First-principles data

formula; space group; functional; result
triclinic C15H12N4O2; P-1; r2SCAN+rVV10; "2p orbital population per C atom (occupied states) 2.7; carbon 2p band centre (filled states only, valence band top at zero) -5.26 eV; 1s orbital population per H atom (occupied states) 0.6; hydrogen 1s band centre (filled states only, valence band top at zero) -6.61 eV; 2p orbital population per O atom (occupied states) 4.9; oxygen 2p band centre (filled states only, valence band top at zero) -4.11 eV"
trigonal Ag7 Au3 Zn1; P3m1; r2SCAN; "4d orbital population per Ag atom (occupied states) 9.9; centre of gravity of the occupied Ag 4d states with respect to the Fermi energy -4.84 eV; 5d orbital population per Au atom (occupied states) 9.8; centre of gravity of the occupied Au 5d states with respect to the Fermi energy -4.37 eV; 3d orbital population per Zn atom (occupied states) 10; centre of gravity of the occupied Zn 3d states with respect to the Fermi energy -7.71 eV"